Computed values

| Compound | Space group | Case | Functional | Remark | Result |
|---|---|---|---|---|---|
| orthorhombic perovskite strontium stannate | Pnma | barium replacing strontium, site fraction 1/8 | vdW-DF3-opt1 | doubtful: it includes the strain energy of another functional's geometry | substitution energy 0.41 eV |
| V2W | Fd-3m | Fe substituting for W, 12.5% Fe | TM | - | density of states within about 0.4 eV of the Fermi level 0.692 states/eV per atom; spin polarisation near the Fermi level 19.16 %; net spin moment of the cell 3.744 μB; largest spin moment on one atom 2.678 μB |
| V3Cr6Mo3Ge4 | P1 | - | MS0 | - | density of states within about 0.4 eV of the Fermi level 0.603 states/eV per atom |
| trigonal ordered GaSe0.625S0.375 | P3m1 | silicon replacing gallium (site 3 of 8), doped with 4.17% silicon | HSE06 | doubtful | computed widest gap near the Fermi level 1.523 eV; net spin moment of the cell 1 μB |
| orthorhombic Ba2Cu4GeSb3 | C222 | bismuth replacing antimony (4-fold site), site fraction 1/9 | PBEsol | - | density of states within about 0.4 eV of the Fermi level 0.345 states/eV per atom |
| tetragonal AlCu4La2Sn3 | P-4m2 | neutral aluminum-on-lanthanum antisite, 30-site supercell, all Δμ = 0 relative to the elemental phases | MACE-MPA-0 (machine-learned potential) | - | defect formation energy 3.61 eV |
| monoclinic Cs2Li2Te4Ti | P2 | - | r2SCAN | - | mean electron mass 1.76 m_e |
| orthorhombic AuLaS2 | Pbcm | - | PBEsol | - | computed widest gap near the Fermi level 1.125 eV; computed gap between filled and empty levels 1.125 eV |
| triclinic As3In4Na4P | P1 | - | HSE06 | - | volume 26.6 Å³/atom |
| monoclinic C3Hf6N2O | C2/m | - | SevenNet-0 (machine-learned potential) | - | energy of formation -1.58 eV/atom |
| trigonal CMo2N3Ta2 | P3m1 | neutral tantalum-on-molybdenum antisite (next to 3 C and 3 N), 32-site supercell, all Δμ = 0 relative to the elemental phases | r2SCAN | doubtful: the cells may differ in a second way, such as a distortion that only some of them made, so their differences needn't come from the stated change | defect formation energy -0.94 eV |
| trigonal LaMnO6Sb | P312 | - | PBEsol | without LO-TO splitting | top optical phonon 669 cm-1 |